DFT results

Pt₃AgP in C2/m, monoclinic was studied in r2SCAN, where its elastic constant C11 equals 186 GPa, its elastic constant C12 equals 118 GPa, its elastic constant C13 equals 174 GPa, its elastic constant C22 equals 222 GPa, its elastic constant C23 equals 108 GPa and its elastic constant C33 equals 279 GPa.
C₁₀H₉BrN₄S in P-1, triclinic was studied in r2SCAN+rVV10, where its electron band mass equals 4.40 m0.